Computed values

Calculations on Ni2PtFe3 in P4/mmm (in the Fe3PtPd2 lattice) with LDA (VWN) yield a net spin moment of 1.69 μB/atom.
With MS2, we obtain for FePtNi3 in I4mm a net spin moment of 1.09 μB/atom.
Calculations on Ca2SbVO6 in I4/m with LDA yield a net spin moment of 0.16 μB/atom.
Calculations on Ni3Fe2Mn in P2/m with r²SCAN yield a net spin moment of 1.81 μB/atom.